Calculated properties

## K3 Mo1 O7 P1 (C2/m, no. 12), evaluated at temperature T = 300 K
DFT (r2SCAN) results
four phonon percent of heat carrying phonons scattering: 17
tunnelling percent of conductivity: 34